First-principles data

Crystal, Symmetry, System, Method, Result
cubic Cu3Ge (copper germanide), "Pm-3m, #221", shear strain of +2.25% between the [001] and [110] directions, MN12-SX, density of states within about 0.2 eV of the Fermi energy 0.231 states/eV per atom; average vF 13.11 10⁵ m/s
orthorhombic Ta4IrZn3, "Pmmm, #47", -, DFT-LDA, density of states within about 0.2 eV of the Fermi energy 0.520 states/eV per atom
Zr2Ta2C3, C2/m, +4.5% shear strain between [001] and [010], DFT (PBEsol), density of states within about 0.2 eV of the Fermi energy 0.287 states/eV per atom; strain energy per atom 13.89 meV atom⁻¹; τ_shear 7.380 GPa
orthorhombic Pt5Zn3, "Cmmm, #65", -, LAK, density of states within about 0.2 eV of the Fermi energy 0.492 states/eV per atom
CuRuI6, C2/m, -, r2SCAN+D3(BJ), density of states within about 0.2 eV of the Fermi energy 1.008 states/eV per atom
orthorhombic TaO2 (tantalum dioxide), "Fmm2, #42", -, HSE06+D3(BJ), density of states within about 0.2 eV of the Fermi energy 0.364 states/eV per atom; average vF 3.327 10⁵ m/s
monoclinic Sc4SiGeTe2, "P2/m, #10", -, HSE06 hybrid DFT, density of states within about 0.2 eV of the Fermi energy 0.098 states/eV per atom
trigonal Y2Pt3PdAl2, "P3m1, #156", -0.5% uniaxial strain parallel to [0001], DFT (PBEsol), density of states within about 0.2 eV of the Fermi energy 0.522 states/eV per atom; strain energy per atom 0.181 meV atom⁻¹; tension-positive uniaxial stress -0.682 GPa
MgHf2Pt4Zn, R-3m, "+2.4% uniaxial strain along [0001], other dimensions held", HSE06 hybrid DFT, density of states within about 0.2 eV of the Fermi energy 0.403 states/eV per atom; strain energy per atom 7.580 meV atom⁻¹; tension-positive uniaxial stress 5.649 GPa
monoclinic tantalum ditelluride, "C2/m, #12", at 4.5 GPa, BEEF-vdW, density of states within about 0.2 eV of the Fermi energy 0.358 states/eV per atom
Cu2GeTe3, Imm2, -, DFT-LDA, density of states within about 0.2 eV of the Fermi energy 0.179 states/eV per atom
trigonal Sc6O, "P-31m, #162", biaxially strained by -3.6% in the (0001) plane, MS1, density of states within about 0.2 eV of the Fermi energy 1.438 states/eV per atom; strain energy per atom 30.97 meV atom⁻¹; direction-averaged in-plane stress σip (positive for tension) -6.342 GPa
hexagonal Pt2Ge3, "P63/mmc, #194", -, rSCAN, density of states within about 0.2 eV of the Fermi energy 0.347 states/eV per atom
tetragonal BaVCoP2, "I-4m2, #119", -, MS-B86bl, density of states within about 0.2 eV of the Fermi energy 0.681 states/eV per atom; spin polarization ratio near the Fermi energy -12.02 %; largest on-site spin moment 1.199 μ_B
tetragonal RhPd, "I41/amd, #141", "+3% strain along [001], no Poisson relaxation", TM, density of states within about 0.2 eV of the Fermi energy 1.790 states/eV per atom; average vF 2.901 10⁵ m/s; strain energy per atom 12.63 meV atom⁻¹; tension-positive uniaxial stress 9.427 GPa
tetragonal UPd5Al2, "I4/mmm, #139", -, r2SCAN meta-GGA, density of states within about 0.2 eV of the Fermi energy 0.708 states/eV per atom; spin polarization ratio near the Fermi energy 69.25 %; largest on-site spin moment 2.412 μ_B